DFT results

Calculations on trigonal BaMgInGa3 (#156) with HSE (remark: doubtful: it includes the strain energy of another functional's geometry) yield a mixing enthalpy with respect to P6/mmm BaMgGa4 and P6/mmm BaMgIn4 of 22.16 meV/atom.
Calculations on BaMgIn2Ga2 (P-3m1) with TPSS (remark: doubtful: it includes the strain energy of another functional's geometry) yield a mixing enthalpy with respect to P6/mmm BaMgGa4 and P6/mmm BaMgIn4 of 21.23 meV/atom.